Calculations on the reaction CH3C(C)C(CH)(CH3)O* → CH3C(C)C(C)(CH3)O* + H* on Ru(0001) with harmonic transition-state theory on RPBE//rev-vdW-DF2 yield a log10 of the forward rate constant in s⁻¹ (200 °C) of 10.8, a log10 of the forward rate constant in s⁻¹ (300 °C) of 11.2, a log10 of the forward rate constant in s⁻¹ (400 °C) of 11.6 and a log10 of the backward rate constant in s⁻¹ (300 °C, per site at unit coverages) of 7.5. Calculations on the reaction Al(CH3)3F* + MoF4* → Al(CH3)2F* + Mo(CH3)F4* on Mo(110) with harmonic transition-state theory on r²SCAN+rVV10//rev-vdW-DF2 (remark: the same calculation in rev-vdW-DF2 missed its lab check on barriers) yield a log10 of the forward rate constant in s⁻¹ (200 °C, per site at unit coverages) of 1.9, a log10 of the forward rate constant in s⁻¹ (300 °C, per site at unit coverages) of 3.7 and a log10 of the forward rate constant in s⁻¹ (400 °C, per site at unit coverages) of 5.0.